First-principles data

MgZnO2 (space group P4/mmm), -4.5% uniaxial strain along [100] | LDA | calculated E_gap: 1.69 eV; vs expt.: Mg0.5Zn0.5O (alloy): band gap 4.5 eV (film)
zincblende BP (space group F-43m) | GLLB-SC | calculated E_gap: 1.82 eV; vs expt.: band gap 2.0 eV (298 K)